Computed values

ZnIn2S2Se2 (P1, No. 1), cadmium replacing zinc (CdZn), substituted fraction x = 1/5 by r2SCAN meta-GGA => a 5.634 angstrom, b-axis length 5.682 angstrom, lattice parameter c 6.954 angstrom, mean dopant–neighbour distance over the 4 closest atoms 2.596 angstrom, change in cell volume per atom 1.450 %
MgZnRhO4 (Imma, No. 74), iron replacing rhodium (FeRh), substituted fraction x = 1/4 by r2SCAN meta-GGA => a 5.909 angstrom, b-axis length 6.048 angstrom, lattice parameter c 8.341 angstrom, mean dopant–neighbour distance over the 6 closest atoms 1.960 angstrom, change in cell volume per atom -0.839 %
Fr2TeS2 (Cmc2_1, No. 36) by HSE06 hybrid DFT => a 8.056 angstrom, b-axis length 11.65 angstrom, lattice parameter c 8.489 angstrom, volumetric mass density 5.315 g/cc, average nearest-neighbour interatomic distance 2.897 angstrom, minimum nearest-neighbour distance 2.390 angstrom
InGa3As4 (Pm, No. 6) by r2SCAN meta-GGA => a 6.717 angstrom, b-axis length 4.064 angstrom, lattice parameter c 7.071 angstrom
TiRu2IrCo4 (C2/m, No. 12), iron replacing cobalt (FeCo) (site 1 of 3), substituted fraction x = 1/16 by DFT (PBEsol) => a 8.840 angstrom, b-axis length 5.144 angstrom, lattice parameter c 5.117 angstrom, mean dopant–neighbour distance over the 12 closest atoms 2.570 angstrom, change in cell volume per atom 0.195 %
Sr2In3Bi2 (C2/m, No. 12) by r2SCAN meta-GGA => a 11.82 angstrom, b-axis length 5.284 angstrom, lattice parameter c 7.443 angstrom, volumetric mass density 6.882 g/cc, average nearest-neighbour interatomic distance 3.144 angstrom, angle β between the conventional lattice vectors a and c 103.3 °
stannic sulfide (Fm-3m, No. 225) by r2SCAN meta-GGA => a 6.431 angstrom, volumetric mass density 4.566 g/cc, average nearest-neighbour interatomic distance 2.785 angstrom, mean interatomic distance between tin and its 8 nearest neighbouring atoms 2.785 angstrom; vs observed: SnS2 (berndtite, P-3m1): density = 4.5 g/cm³ (synthetic)
fergusonite yttrium orthoniobate, lanthanum replacing niobium (LaNb), substituted fraction x = 1/4 by r2SCAN meta-GGA => a 7.430 angstrom, b-axis length 11.08 angstrom, lattice parameter c 5.317 angstrom, mean dopant–neighbour distance over the 4 closest atoms 2.336 angstrom, change in cell volume per atom 4.332 %